DFT results

At the GGA-PBEsol level, hexagonal Ni7Co (space group P-6m2) shows a lattice constant a of 4.896 Å, a lattice constant c of 4.007 Å, a density of 9.379 g/cm³ and a mean distance to the nearest neighbour of 2.445 Å.
At the r²SCAN level, rhombohedral Cu7S5SeTe (space group R3m) (pressurized to 9 GPa) shows a lattice constant a of 3.523 Å, a lattice constant c of 66.24 Å, a density of 5.679 g/cm³, a mean distance to the nearest neighbour of 2.198 Å, a shortest distance from Te to its first shell of neighbours of 2.488 Å and a longest distance from Te to its first shell of neighbours of 2.488 Å.